First-principles data

Compound, Space group, Method, Remark, Mean electron mass [m_e]
ordered Mg0.5Zn0.5Se, Cmmm, LDA, -, 0.14
ordered In0.75Ga0.25Se, Cm, TASK, -, 0.18
Bi2O2BrI, P4mm, rVV10, -, 0.34
Tl2ReCl2Br4, C2/m, optB88-vdW, not the ground state, 1.09